substrate-free HfO<sub>2</sub> film 8 cation layers thick, cut parallel to the (112) plane of the tetragonal P42/nmc crystal, top and bottom surfaces each with 3 HF added per 36 Å², Miller indices of the 3.6 × 3.6 × 5.2 Å cell | r2SCAN+rVV10 (remark: not checked against measurements; the bare film is only metastable; it may have no barrier to the lower form; sensitive to the arrangement of H; only metastable) | ΔIP vs. bare film (bulk VBM reference, mean of both surfaces): 1.66 eV
alpha-quartz SiO<sub>2</sub>, N–Al complex (N<sub>O</sub>–Al<sub>Si</sub>), lowest-energy configuration for each charge state | DD-r2SCAN (remark: the supercell may bias an open shell's anisotropy; depends on the cell's size; not checked against measurements) | lowest principal value of the force dipole tensor at defect charge q = +1, Fermi level at the top of the valence band (positive when it dilates the crystal): -22.5 eV | intermediate principal value of the elastic dipole tensor (positive = expansive) for charge state +1, Fermi level at the VBM: 6.5 eV | largest principal value of the elastic dipole tensor in charge state +1 with the Fermi level at the VBM (positive for lattice expansion): 10.6 eV
zinc-blende GaAs, S–N complex (S<sub>As</sub>–N<sub>As</sub>), charge 0, spin 1/2, about Cs symmetry, nucleus: S with 4 Ga at 2.42 to 2.72 Å, part of the defect, 2.72 Å from the atom with the most spin | HSE06 (remark: this charge is never the stable one; probably depends on the cell's size; the isotropic part lacks core polarization) | ³³S A-tensor eigenvalue with the smallest absolute value: 70.8 MHz | intermediate-magnitude principal value of the ³³S hyperfine tensor: 72.8 MHz | ³³S HFC tensor principal component (largest in magnitude): 79.6 MHz
thermal-mode ALD of Ni<sub>2</sub>Al<sub>3</sub>, step 1 Ni(PF<sub>3</sub>)<sub>4</sub>, step 2 Al(CH<sub>3</sub>)<sub>3</sub>, on the Al-terminated Ni<sub>2</sub>Al<sub>3</sub>(10-11) growth surface, doses: 10 Pa for 2 s then 100 Pa for 10 s, with 5 s purges | a mean-field microkinetic model on RPBE//rev-vdW-DF2 (worse than guessing on published processes) (remark: this model missed its lab check; saturation is unsure, as dense layers rebuild the surface; the cycles deposit an excess of the co-reactant's metal, with solid C favoured; the co-reactant alone keeps depositing its own metal; not yet steady) | net Al growth per cycle at 400 °C: 19 atoms/nm² | net Ni growth per cycle at 400 °C: 0.00 atoms/nm²
diamond cubic Si (#227), substitutional Zn (Zn<sub>Si</sub>), in the q = -2 charge state | HSE06 (partly with r2SCAN force constants) + T-matrix (remark: not checked against measurements) | minimum resonant phonon-scattering frequency, sharp or broad, from the phase shifts δ(ω): 3.0 THz
Ru(CH<sub>2</sub>CHCHCH<sub>2</sub>)(CO)<sub>3</sub>* → Ru(CH<sub>2</sub>CHCHCH)(CO)<sub>3</sub>* + H* on Ru(0001) precovered with 7.5 CO/nm², cell cross-section 1.59 nm^2 | rev-vdW-DF2 (remark: this method missed its lab check on clean surfaces' barriers) | reaction barrier measured from the adsorbed reactant: 0.88 eV | saddle-point energy with respect to the gaseous reactant: -2.27 eV
zircon-type ZrSiO<sub>4</sub>, H–Al complex (H<sub>i</sub>–Al<sub>Si</sub>), charge +1, spin 1/2, about C1 symmetry, nucleus: Si with 4 O at 1.62 to 1.63 Å, 3.44 Å from the atom with the most spin | r2SCAN on HSE06 geometries (remark: the isotropic part lacks core polarization) | ²⁹Si a<sub>iso</sub>: 3.38 MHz | silicon-29 dipolar hyperfine coupling constant (A∥ − A<sub>iso</sub>)/2: -0.30 MHz
one H atom captured in an O vacancy in a-InSnZnO_x (In:Sn:Zn = 1:1:1), average over sites, Fermi energy at the conduction band bottom, with respect to ½O<sub>2</sub> and ½H<sub>2</sub> | HSE06 (relaxed in HSE06) (remark: a learned potential made the glass; not checked against measurements) | ΔE<sub>f</sub> (charge +1): 2.97 eV